Calculated properties

## W(110)/a-Al2O3/W(110) stack with 6.2 extra O atoms per nm², added Cl atom (bonded to 2 W at 2.38 to 2.41 Å and 1 Al at 2.55 Å; 1.8 Å into the amorphous Al2O3 from the electrode's outer plane) at Cl on O's site (1.8 Å into the amorphous Al2O3 from the electrode's outer plane) in a stack
r2SCAN ΔSCF results
remark: atoms' shifts narrowly missed their lab check; one small model of the interface; the stack has a lower, rebuilt form; includes a wider rearrangement of the stack; atoms move off their sites; the oxide's binding energies are probably too high
Cl 2p3/2 binding energy relative to the Fermi level, calibrated to one measured line: 199.62 eV

## β-Si3N4 [P6_3/m], (V_N–Mg_Si) defect complex, net charge -1, on the nitrogen lattice site with 3 N–Si bonds of 1.73 Å
r2SCAN results
remark: such values missed their lab check
N 1s EB(defective) − EB(pristine) in the initial-state picture for an atom 2.3 Å from the defect centre: -1.89 eV
mean initial-state N 1s binding energy shift of 2 atoms at 2.4 Å from the defect centre, relative to the pristine crystal: -2.14 eV
N 1s EB(defective) − EB(pristine) in the initial-state picture for an atom 2.6 Å from the defect centre: 0.03 eV
mean initial-state N 1s binding energy shift of 2 atoms at 3.0 Å from the defect centre, relative to the pristine crystal: -0.29 eV
mean initial-state N 1s binding energy shift of 2 atoms at 3.1 Å from the defect centre, relative to the pristine crystal: -0.19 eV
mean initial-state N 1s binding energy shift of 2 atoms at 3.4 Å from the defect centre, relative to the pristine crystal: -0.15 eV